compound  space group  theory  remark  highest-frequency Γ mode without LO–TO splitting [cm-1]
GaAlN2  P3m1  PET-OMAD-S (machine-learned potential)  without LO-TO splitting  692